| formula | symmetry | case | theory | remark | total magnetic moment per atom [μB per atom] |
|---|---|---|---|---|---|
| Fr2RhF5 | P4/mmm | -1% biaxial strain in the (001) plane | HSE | - | 0.0 |
| Ti3Mn2Ru | P4/mmm | - | r²SCAN | doubtful | 0.3 |
| SrIrRhO6 | P312 | - | GGA-PBEsol | - | 0.2 |
| Ni2Ir | P-6m2 | - | HISS | doubtful: the cell isn't fully relaxed | 0.8 |